Simulation summary

formula & system & theory & remark & isotropic hf interaction constant a of ⁶⁹Ga [MHz] & ⁶⁹Ga anisotropic hyperfine parameter b (A∥ = a + 2b) [MHz] \\
\hline
gallium nitride & Zn(Ga)–Mn(Ga) pair, charge +1, spin 1, about Cs symmetry, nucleus: Ga with 4 N at 1.90 to 2.04 Å, 3.22 Å from the atom with the most spin, mean of 2 alike & PBEsol on HSE06 geometries & the isotropic part lacks core polarization & 23.4 & 2.28 \\
monoclinic gallium oxide & Zn(Ga)–Cl(O) pair, charge +1, spin 1/2, on the Ga site with 4 O at a mean 1.84 Å and the O site with 3 Ga at a mean 1.91 Å, about C1 symmetry, nucleus: Ga with 4 O at 1.81 to 1.89 Å, 3.26 Å from the atom with the most spin & HSE & the isotropic part lacks core polarization & -35.0 & -0.55 \\